Computed values

CuAl3As2Te2 (space group P-4m2, tetragonal) by r2SCAN+rVV10 => calculated minimum direct band gap 1.04 eV
ZrTiIr (space group I4mm, tetragonal), spin-orbit: if heavy by the Boltzmann equation for a metal (r2SCAN, scaled by Ziman's formula, with PBEsol's spin-orbit correction) => r2SCAN Ziman electron-phonon resistivity at 77 K, SOC-corrected where applicable 2.71 μΩ-cm
LiI (space group P63mc) by r2SCAN+rVV10 => magnetization M 0.0 μB/atom
Zr6C5 (space group C2/m) by DFT-r2SCAN => 300 K resistivity of 8-nm-wide square nanowires from r2SCAN, corrected for spin-orbit interaction where applicable 33.6 μΩ-cm, τ_Drude (300 K, r2SCAN, SOC-corrected where applicable) 19.0 fs, r2SCAN Ziman electron-phonon resistivity at 77 K, SOC-corrected where applicable 1.21 μΩ-cm, plasma energy ħω_p calculated with r2SCAN, including any SOC shift 3.55 eV, phonon-limited TCR at room temperature (r2SCAN, including any SOC correction) 0.493 % per K, resistivity anisotropy ρ_max/ρ_min (r2SCAN, with any spin-orbit correction) 1.41